Simulation summary

With PBEsol, we obtain for In4P3As (Amm2, #38) (under uniaxial strain of -2% in the [001] direction) a maximum first-shell bond length around arsenic of 2.607 Å and an average transverse strain of 0.728 %.
Calculations on AsSI (Pnma, #62) (-1% equibiaxial strain in (001)) with r2SCAN+D3(BJ) yield a maximum first-shell bond length around arsenic of 2.543 Å and a strain along the (001) plane normal of 0.736 %.
With PBE+D3(BJ), we obtain for Al3B5As8 (Pm, #6) (under 1.5 GPa) a maximum first-shell bond length around arsenic of 2.177 Å and a volumetric strain of -1.880 %.
Calculations on In2GaPAs2 (Cm, #8) (under uniaxial strain of +1% in the [001] direction) with PBEsol yield a maximum first-shell bond length around arsenic of 2.659 Å and an average transverse strain of -0.266 %.
Calculations on TiWAs2 (Imm2, #44) (+1% equibiaxial strain in (010)) with PBEsol yield a maximum first-shell bond length around arsenic of 2.585 Å and a strain along the (010) plane normal of -0.956 %.
Calculations on Al4PAsSb2 (Cm, #8) (-1% equibiaxial strain in (100)) with PBEsol yield a maximum first-shell bond length around arsenic of 2.525 Å and a strain along the (100) plane normal of 0.554 %.
With PBE, we obtain for orthorhombic ZnAs (under uniaxial strain of +2.4% in the [010] direction) a maximum first-shell bond length around arsenic of 2.705 Å and an average transverse strain of -0.619 %.
With rev-vdW-DF2, we obtain for Sn2AsF (Pmn21) (at 1 GPa) a maximum first-shell bond length around arsenic of 2.778 Å and a volumetric strain of -3.515 %.
With PBE, we obtain for GaAlAsBi (Pmm2) (+2% uniaxial strain along [001]) a maximum first-shell bond length around arsenic of 2.568 Å and an average transverse strain of -0.594 %.
Calculations on In2Ga4PAs5 (Pm, #6) (+1.6% equibiaxial strain in (001)) with PBE yield a maximum first-shell bond length around arsenic of 2.697 Å and a strain along the (001) plane normal of -0.832 %.
With PBEsol, we obtain for Ga4PAsSb2 (Cm, #8) (+0.8% equibiaxial strain in (001)) a maximum first-shell bond length around arsenic of 2.486 Å and a strain along the (001) plane normal of -0.588 %.
With rVV10, we obtain for AsSb3 (Cm, #8) (+1% equibiaxial strain in (100)) a maximum first-shell bond length around arsenic of 2.796 Å.
With LDA, we obtain for In4NAs3 (Pmm2, #25) (+2% equibiaxial strain in (010)) a maximum first-shell bond length around arsenic of 2.660 Å and a strain along the (010) plane normal of -1.321 %.
Calculations on laffittite (AgHgAsS3) (-0.5% equibiaxial strain in (001)) with PBE yield a maximum first-shell bond length around arsenic of 2.327 Å and a strain along the (001) plane normal of 0.454 %.
Calculations on In2Al2NAs3 (Pm) (-2.4% uniaxial strain along [100]) with LDA yield a maximum first-shell bond length around arsenic of 2.647 Å and an average transverse strain of 0.857 %.
Calculations on VSnAs2Cl2 (P2/m) (at 1 GPa) with rVV10 yield a maximum first-shell bond length around arsenic of 2.528 Å and a volumetric strain of -2.076 %.